Formula & Symmetry & Case & Method & Remark & Result & expt. \\
\hline
rhombohedral AlB$_4$N$_4$P & R3m & +1.5% (0001) biaxial strain & GFN1-xTB (tight binding) & - & volume 8.4 Å³/atom & - \\
trigonal BaMg$_2$P$_2$ & P-3m1 & same cell size and shape as BaCd$_2$P$_2$ & DFT-LDA & - & calculated smallest direct gap 1.607 eV & - \\
monoclinic TiSn$_3$S$_4$Se$_4$ & C2/m & -1.2% [001] uniaxial strain & DFT (PBEsol) & - & density of states within about 0.4 eV of the Fermi level 0.271 states/eV per atom; energy relative to the unstrained cell 0.965 meV/atom; uniaxial stress, positive in tension -0.780 GPa & - \\
hexagonal FeGe & P6/mmm & spins ferromagnetic & TPSS & - & density of states within about 0.4 eV of the Fermi level 0.753 states/eV per atom; spin polarisation near the Fermi level -44.16 %; largest spin moment on one atom 1.444 μB & FeGe (hexagonal, P6/mmm): ordered moment 1.67 μB (for Fe, 4.2 K) \\
cubic Ca$_3$ZnO$_4$ & Pm-3m & - & HSE06@PBE & - & calculated smallest direct gap 2.588 eV & - \\
rhombohedral ordered Sc$_{0.5}$In$_{0.5}$N & R-3m & - & DFT (PBEsol) & - & lattice constant a 3.252 Å; lattice constant c 15.57 Å; density 6.561 g/cm³; mean distance to the nearest neighbour 2.264 Å & - \\
SnGeSi2O8 & Pmmm & - & rigid-ion Morse (force field) & - & lowest optical phonon at the zone centre (negative if imaginary) -152.6 cm⁻¹ & - \\
Ge8SiC & Imm2 & - & DFT (PBE) & - & lattice constant a 3.884 Å; lattice constant b 3.888 Å; lattice constant c 27.66 Å; density 4.938 g/cm³; mean distance to the nearest neighbour 2.360 Å & - \\
rhombohedral ZnSiS$_3$ & R3c & uniaxially strained by +2% along [0001], zero transverse strain & RPBE & - & calculated smallest direct gap 0.308 eV & - \\
W6Mo & R-3 & +3% biaxial strain in the (0001) plane & r2SCAN meta-GGA & - & volume 16.6 Å³/atom & - \\
CsKBr2 & P-3m1 & - & DFT (PBE) & - & hole mass (harmonic mean over directions) 1.613 m_e & - \\
pseudobrookite Fe$_2$TiO$_5$ & - & -1.5% (100) biaxial strain & DFT (PBEsol) & doubtful & calculated band gap 0.21 eV & unstrained Fe2TiO5 (pseudobrookite, Cmcm): band gap 2.3 eV \\